Calculated properties

According to DD-r²SCAN, aluminum on the titanium site (AlTi) in anatase TiO2 (space group I41/amd) (total spin moment of 1 μB in the 0 charge state and 0 μB in the -1 charge state) (remark: the same atoms are lower as another defect; the host also self-traps holes; from an extrapolated curve; such barriers missed their lab check, and real ones can be far lower) has a classical capture barrier from the configuration-coordinate curves (hole capture at charge -1) of 0.01 eV and a Marcus capture barrier (hole capture at charge -1) of 0.03 eV.